Simulation summary

Task: estimate the r2SCAN+rVV10 result for BaSbTe2F in Pmn21.
Answer: magnetic moment 0.00 μ_B/atom

Q: What does r2SCAN+rVV10 give for Si2PF11 in Cm?
A: The average volume per atom is 15.4 Å³ per atom.